With PBEsol, we obtain for Zn4HgMgO6 (Cm) an alloy formation enthalpy from the Cm parent compounds MgZn2O3 and HgZn2O3 of 3.855 meV/atom.